Crystal, Method, E(VB) − E(VB−1) [eV]
kosnarite (KZP), DFT (r2SCAN), 0.03